| crystal | space group | functional | ΔEf [eV/atom] |
|---|---|---|---|
| Sc2WNi9 | P4/mmm | r2SCAN | -0.27 |
| ordered Ti2Ga0.5Al0.5 | P4/mmm | r2SCAN | -0.34 |
| Ba2GeO4 | Pna2_1 | r2SCAN | -2.72 |
| Sr2IrPd3As4 | P-4m2 | r2SCAN | -0.75 |
| Ti2V3B6 | Cmmm | r2SCAN | -0.91 |
| Ag8AuIn2 | C2/m | r2SCAN | -0.04 |
| Li2GdHoF8 | I-4 | r2SCAN | -4.05 |
| KAcCuO3 | C2/m | r2SCAN | -2.16 |
| Ti2RhAu | P4/mmm | r2SCAN | -0.60 |
| Tl8TeI3Cl3 | R-3m | r²SCAN+rVV10 | -0.79 |
| PaTi6Sn4 | R-3m | r2SCAN | -0.40 |
| K3MgIn3Cl8 | R-3m | r²SCAN+rVV10 | -1.71 |
| MnPt2Au | I4/mmm | r2SCAN | -0.39 |
| Sr2CuAsN | P2_1/m | r2SCAN | -0.82 |
| Sc4Ir3Pd | P4/mmm | r2SCAN | -1.07 |
| PdAuZn | Cm | r2SCAN | -0.38 |
| K2Ni2NpSe4 | C2/m | r2SCAN | -1.17 |
| Na2VCl4 | Cmmm | r²SCAN+U | -1.89 |
| Y7Zn2Te2 | Imm2 | r2SCAN | -0.73 |
| CaAuBi | R3m | r²SCAN+rVV10 | -0.71 |
| BaV2O5 | Pmmn | r²SCAN+U | -2.78 |
| Sr5Sb3F | I4/mcm | r²SCAN+rVV10 | -1.79 |
| AcAlRuO6 | P-31c | r2SCAN | -2.40 |
| K3Y2UTe6 | C2/m | r²SCAN+rVV10 | -1.52 |